## a-InGaZnO₄ (low density, 5.53 g/cc), H atom (neighbours Zn at 1.60 Å (which has 2 O), In at 2.01 Å (5 O); nearest O at 2.81 and 2.82 Å) at an O vacancy holding one H (charge 0; as H on metal; the missing O was bonded to 2 In, 1 Ga and 1 Zn; nearest metals Zn at 1.6 Å, In at 2.1 Å, In at 2.7 Å, Ga at 3.2 Å and Zn at 3.5 Å)
r2SCAN results
remark: a learned potential made the glass; this form is never the stable one in HSE06
net s spin on the atom (in its PAW sphere): 0.052 electrons

## amorphous phase of In-Ga-Zn-O with 1:1:2 cation stoichiometry, In atom (neighbours O at 2.05, 2.05, 2.13, 2.30 and 2.61 Å; nearest metal Zn at 3.15 Å; 6.39 Å from the defect) at an O vacancy holding one H (charge 0; as H on metal; the missing O was bonded to 1 Ga and 2 Zn; nearest metals Ga at 1.8 Å, Zn at 2.1 Å, Zn at 2.7 Å, Zn at 2.8 Å and Zn at 3.7 Å)
HSE06 on r2SCAN geometries results
remark: a learned potential made the glass; it may ionize in a larger cell; this form is never the stable one in HSE06
net s spin on the atom (in its PAW sphere): 0.003 electrons
net p spin on the atom (in its PAW sphere): 0.001 electrons
net d spin on the atom (in its PAW sphere): 0.001 electrons

## amorphous Ga-Zn oxide (Ga:Zn = 2:1), Ga atom (neighbours O at 1.83, 1.84, 1.86 and 1.88 Å; nearest metal Zn at 3.03 Å; 4.47 Å from the defect) at an O vacancy (charge +1; the missing O was bonded to 2 Ga and 1 Zn; nearest metals Ga at 1.6 Å, Zn at 2.0 Å, Ga at 2.5 Å, Zn at 2.9 Å and Ga at 3.1 Å)
LAK on r2SCAN geometries results
remark: a learned potential made the glass; this form is never the stable one in HSE06
net s spin on the atom (in its PAW sphere): 0.004 electrons
net p spin on the atom (in its PAW sphere): 0.004 electrons
net d spin on the atom (in its PAW sphere): 0.001 electrons

## a-InZnO (In:Zn = 1:3), In atom (neighbours O at 2.07, 2.16, 2.19, 2.21 and 2.24 Å; nearest metal Zn at 2.93 Å; 2.05 Å from the defect) at an O vacancy (charge +1; the missing O was bonded to 1 In and 3 Zn; nearest metals Zn at 1.6 Å, In at 2.1 Å, Zn at 2.1 Å, Zn at 2.5 Å and Zn at 3.1 Å)
LAK on r2SCAN geometries results
remark: a learned potential made the glass; it may ionize in a larger cell; this form is never the stable one in HSE06
net s spin on the atom (in its PAW sphere): 0.007 electrons
net p spin on the atom (in its PAW sphere): 0.002 electrons
net d spin on the atom (in its PAW sphere): 0.002 electrons

## amorphous phase of In-Ga-Zn-O with 1:3:6 cation stoichiometry, Zn atom (neighbours O at 1.89, 1.91, 2.12 and 2.15 Å; H at 1.71 Å; nearest metal Ga at 2.85 Å; 1.71 Å from the defect) at interstitial H (charge 0; as H on metal; nearest metals Zn at 1.7 Å, Zn at 1.7 Å, Ga at 2.5 Å, Zn at 2.9 Å and In at 3.4 Å)
HSE06 on r2SCAN geometries results
remark: a learned potential made the glass; the structure isn't a minimum in HSE06; this form is never the stable one in HSE06
net s spin on the atom (in its PAW sphere): -0.013 electrons
net p spin on the atom (in its PAW sphere): 0.007 electrons
net d spin on the atom (in its PAW sphere): 0.074 electrons

## amorphous phase of In-Ga-Zn-O with 3:2:1 cation stoichiometry, O atom (neighbours Ga at 1.83 Å (which has 2 O), Ga at 1.90 Å (4 O), In at 2.12 Å (5 O); 2.72 Å from the defect) at an O vacancy holding one H (charge 0; as H on metal; the missing O was bonded to 2 In and 1 Ga; nearest metals Ga at 1.9 Å, In at 2.0 Å, In at 2.3 Å, Ga at 3.3 Å and Zn at 3.4 Å)
r2SCAN results
remark: a learned potential made the glass; it may ionize in a larger cell; this form is never the stable one in HSE06
net s spin on the atom (in its PAW sphere): 0.005 electrons
net p spin on the atom (in its PAW sphere): 0.038 electrons

## a-InGaO (In:Ga = 1:1), O atom (neighbours Ga at 1.87 Å (which has 4 O), In at 2.19 Å (5 O), In at 2.26 Å (4 O), In at 2.65 Å (6 O); 3.09 Å from the defect) at an O vacancy (charge +1; the missing O was bonded to 2 In and 1 Ga; nearest metals Ga at 1.7 Å, In at 1.9 Å, In at 2.7 Å, Ga at 3.1 Å and Ga at 3.3 Å)
LAK on r2SCAN geometries results
remark: a learned potential made the glass; this form is never the stable one in HSE06
net s spin on the atom (in its PAW sphere): 0.007 electrons
net p spin on the atom (in its PAW sphere): 0.090 electrons

## amorphous Ga-Zn oxide (Ga:Zn = 1:1), O atom (neighbours Ga at 1.83 Å (which has 3 O), Zn at 1.97 Å (4 O), Ga at 2.11 Å (5 O); 2.0 Å from the defect) at an O vacancy holding one H (charge 0; as H on metal; the missing O was bonded to 2 Ga and 2 Zn; nearest metals Zn at 1.9 Å, Zn at 2.0 Å, Ga at 2.4 Å, Ga at 2.4 Å and Zn at 3.1 Å)
HSE06 on r2SCAN geometries results
remark: a learned potential made the glass; this form is never the stable one in HSE06
net s spin on the atom (in its PAW sphere): 0.011 electrons
net p spin on the atom (in its PAW sphere): 0.112 electrons

## a-InZnO (In:Zn = 1:5), In atom (neighbours O at 2.06, 2.13, 2.18, 2.18 and 2.19 Å; nearest metal Zn at 2.94 Å; 4.95 Å from the defect) at an O vacancy (charge +1; the missing O was bonded to 1 In and 3 Zn; nearest metals Zn at 1.3 Å, Zn at 1.7 Å, Zn at 2.3 Å, In at 2.6 Å and Zn at 3.3 Å)
r2SCAN results
remark: a learned potential made the glass; it may ionize in a larger cell; this form is never the stable one in HSE06
net s spin on the atom (in its PAW sphere): 0.003 electrons
net p spin on the atom (in its PAW sphere): 0.002 electrons
net d spin on the atom (in its PAW sphere): 0.001 electrons

## amorphous Ga2O3, Ga atom (neighbours O at 1.87, 1.90, 1.99 and 2.01 Å; nearest metal Ga at 2.75 Å; 2.1 Å from the defect) with the most spin in its sphere at interstitial H (charge 0; as a hydroxyl; nearest metals Ga at 2.1 Å, Ga at 2.5 Å, Ga at 2.6 Å, Ga at 3.0 Å and Ga at 3.0 Å)
r2SCAN results
remark: a learned potential made the glass; it may ionize in a larger cell; this form is never the stable one in HSE06
net s spin on the atom (in its PAW sphere): 0.125 electrons
net p spin on the atom (in its PAW sphere): 0.098 electrons
net d spin on the atom (in its PAW sphere): 0.011 electrons

## amorphous Ga-Zn oxide (Ga:Zn = 5:1), Ga atom (neighbours O at 1.86, 1.87, 1.88 and 1.90 Å; nearest metal Ga at 2.90 Å; 2.06 Å from the defect) at an O vacancy (charge +1; the missing O was bonded to 3 Ga; nearest metals Ga at 1.9 Å, Ga at 2.1 Å, Ga at 2.2 Å, Zn at 2.9 Å and Ga at 3.0 Å)
LAK on r2SCAN geometries results
remark: a learned potential made the glass; it may ionize in a larger cell; this form is never the stable one in HSE06
net s spin on the atom (in its PAW sphere): 0.010 electrons
net p spin on the atom (in its PAW sphere): 0.007 electrons
net d spin on the atom (in its PAW sphere): 0.005 electrons

## amorphous In-Ga-Zn oxide (In:Ga:Zn = 2:1:1), O atom (neighbours Ga at 1.90 Å (which has 4 O), In at 2.11 Å (4 O), In at 2.17 Å (5 O); 2.47 Å from the defect) at an O vacancy (charge +1; the missing O was bonded to 3 In and 1 Zn; nearest metals In at 2.1 Å, Zn at 2.2 Å, In at 2.2 Å, In at 2.6 Å and Ga at 3.3 Å)
LAK on r2SCAN geometries results
remark: a learned potential made the glass; it may ionize in a larger cell; this form is never the stable one in HSE06
net s spin on the atom (in its PAW sphere): 0.010 electrons
net p spin on the atom (in its PAW sphere): 0.029 electrons